formula & symmetry & case & method & volume [A^3/atom] \\
\hline
orthorhombic Ti$_3$Rh$_3$Co$_2$ & Pbam, no. 55 & - & DFT (PBE) & 13.7 \\
NbMoCo6 & P-6m2 & at 2.5 GPa & MACE-MPA-0 (machine-learned potential) & 11.7 \\